Simulation summary

[GFN1-xTB (tight binding)] α-PbO2-type TiO₂, +1.6% axial strain along [001] at fixed cross-section (remark: without LO-TO splitting): highest zone-center phonon frequency = 694 cm-1; vs observed: unstrained TiO2 (rutile, P42/mnm): highest zone-centre phonon = 826 cm⁻¹ (single crystal, B2g mode)
[PBE] Cu (Fm-3m): density of states within about 0.2 eV of the Fermi level = 0.306 states/eV per atom, mean Fermi velocity = 10.88 10⁵ m/s
[LDA] Al₂CuPtNi₂ (P-4m2, No. 115), under 5 GPa: density of states within about 0.2 eV of the Fermi level = 0.590 states/eV per atom
[WC] WTe₂, nanosheet: electron affinity = 3.5 eV
[SevenNet-0 (machine-learned potential)] InBr, nanosheet: formation energy = -0.8 eV/atom
[LDA+SOC] Al4SbAs3 (P-43m), +1.5% biaxial strain in the (001) plane: volume = 24 Å³/atom
[PBEsol] WMoN2 (P-3m1), -2% biaxial strain in the (11-20) plane: lattice constant a = 2.799 Å, lattice constant c = 5.575 Å, density = 13.27 g/cm³, mean distance to the nearest neighbour = 2.141 Å, shortest distance from W to its first shell of neighbours = 2.140 Å, longest distance from W to its first shell of neighbours = 2.146 Å
[SevenNet-l3i5 (machine-learned potential)] La2FeAlO6 (R-3), +3% biaxial strain in the (0001) plane: energy relative to the unstrained cell = 21.87 meV/atom, mean in-plane stress, positive in tension = 9.646 GPa
[PBE] NbP (P6₃/mmc, No. 194): density of states within about 0.2 eV of the Fermi level = 0.664 states/eV per atom, mean Fermi velocity = 3.558 10⁵ m/s, shear modulus (Hill average) = 63.90 GPa, Young's modulus (Hill average) = 170.6 GPa, elastic constant C11 = 239.6 GPa, elastic constant C12 = 124.9 GPa
[LDA] Al₂CuLi (Fm-3m, No. 225), keeping the LiPdAl₂ lattice: calculated band gap = 0.0 eV
[PET-OMat-S (machine-learned potential)] LaNaS₂ (R-3m, No. 166): formation energy = -1.9 eV/atom
[LDA] Mn₂SrCaO₆ (P4/mmm, No. 123) (remark: not the ground state; doubtful): density of states within about 0.2 eV of the Fermi level = 0.399 states/eV per atom, spin polarisation near the Fermi level = 72.64 %